Task: estimate the PBEsol on HSE06 geometries result for the N(O)-H(i) associate in ferroelectric orthorhombic HfO2 (charge +1, spin 1/2, on the O site with 3 Hf at a mean 2.10 Å, about C1 symmetry, nucleus: Hf with 6 O at 2.05 to 2.20 Å, 1 N at 2.13 Å and 1 H at 2.56 Å, 2.13 Å from the atom with the most spin) (remark: this charge is never the stable one; the electron may be partly the host's own; the isotropic part lacks core polarization).
Answer: isotropic component of the ¹⁷⁷Hf hyperfine tensor -14.6 MHz and ¹⁷⁷Hf anisotropic hyperfine parameter b (A∥ = a + 2b) 1.45 MHz